First-principles data

rock-salt GaP | RPA@r2SCAN | formation energy from the elements: -0.04 eV atom⁻¹; vs experiment: GaP (cubic, F-43m): formation enthalpy -102 kJ/mol
B3GaP4 [#156] | r2SCAN+D4 (remark: doubtful: it includes the strain energy of another functional's geometry) | formation energy from the elements: -0.29 eV atom⁻¹
GaAl4PAs4 [Imm2], at 1.5 GPa | HSE | calculated E_gap: 2.08 eV
Cu2Al [I4/mmm] | vdW-DF3-opt2 | mean atomic volume: 12.4 Å^3/atom
Al5P2AsN2 [#119], at 6 GPa | HSE | calculated lowest direct bandgap: 2.477 eV
sodium mercury selenide (Na2HgSe2) [#139] | N12 | lowest ω_opt(Γ) (< 0 if imaginary): 12.00 1/cm | relative permittivity εr (electronic contribution, averaged over directions): 4.484 | static refractive index n(0) averaged over directions: 2.117
Ta-Pd-Zn compound Ta3PdZn2 [#123] | HSE | K0: 179 GPa
CsRbH2Te2 [#6] | r²SCAN | D_calc: 3.473 g/cm3 | mean distance to the closest neighbouring atom: 2.237 Å | lattice constant a: 5.078 Å | lattice constant b: 5.906 Å | cell parameter along the c axis: 7.787 Å | conventional unit cell angle β: 103.2 deg
LuO3 [Cmcm], +2% biaxial strain in the (001) plane | GGA-PBEsol (remark: without LO-TO splitting) | highest optical phonon frequency at Γ: 1165 1/cm
zirconium titanium niobium nitride (ZrTiNb2N2) [#6] | AM05 | density of states N(E) averaged over approximately EF ± 0.2 eV: 0.420 states/eV per atom
strontium indium arsenide (SrInAs) [#156] | PET-OMat-S (machine-learned potential) | isotropic shear modulus μ (Hill approximation): 20.59 GPa | E_VRH: 51.76 GPa | elastic constant C11: 66.70 GPa | elastic constant C12: 20.02 GPa | elastic constant C13: 24.72 GPa | elastic constant C33: 48.67 GPa
KIO3 [Pmn21] | PBE0-1/3+SOC | lowest ω_opt(Γ) (< 0 if imaginary): -67.00 1/cm
silver zinc iodide (AgZn2I5) [#1], at 4.5 GPa | GGA-PBEsol (remark: without LO-TO splitting) | highest optical phonon frequency at Γ: 215 1/cm
titanium iron sulfide (Ti4FeS4) [#87] | r²SCAN | magnetic moment per atom: 0.21 μB/atom
TiTaWMo [Cmm2] | GGA-PBEsol | formation energy from the elements: -0.06 eV atom⁻¹
SrHfSi2O7 [Cmcm] | GGA-PBEsol | elastic Debye temperature θD: 396.2 K
PdZnAs [F-43m] | mBEEF | mean atomic volume: 16.9 Å^3/atom
Nb-V-Pd compound NbV3Pd8 [#12] | DFT-LDA | density of states N(E) averaged over approximately EF ± 0.4 eV: 0.797 states/eV per atom
BaAuSi2Ge [#107] | OFR2 | formation energy from the elements: -0.42 eV atom⁻¹
chalcopyrite MgSiN2 [#122] | PBEsol on HSE06 bands + SOC (remark: doubtful) | electron mobility (∥ c, 300 K): 258.6 cm² V⁻¹ s⁻¹
P2Se [#11], -1.5% biaxial strain parallel to (001) | mBEEF | calculated lowest direct bandgap: 0.891 eV
Ba-La-In compound BaLaIn2 [#123] | PET-OMAD-S (machine-learned potential) | lowest ω_opt(Γ) (< 0 if imaginary): 61.95 1/cm
lead aluminum niobium oxide (Pb2AlNbO6) [#25] | GGA-PBEsol (remark: doubtful) | electron band mass: 1.03 m_0
aluminum indium arsenide (Al3InAs4) [#215], at 6 GPa | HSE | calculated E_gap: 2.14 eV